Simulation summary

formula, case, theory, remark, ²H NMR quadrupolar coupling parameter C_Q [MHz], ηQ
amorphous In-Zn mixed oxide with a molar In-to-Zn ratio of 5:1, "H atom (neighbours Zn at 1.62 Å (which has 3 O), In at 1.90 Å (5 O); nearest O at 2.72 and 2.77 Å) at an O vacancy holding one H (charge +1; as H on metal; the missing O was bonded to 2 In and 1 Zn; nearest metals Zn at 1.9 Å, In at 2.2 Å, In at 2.6 Å, Zn at 2.7 Å and In at 3.3 Å)", HSE06 on r²SCAN geometries, "such values missed their lab check, which had only other elements; a learned potential made the glass; includes a lasting rearrangement of the glass", 0.069, 0.37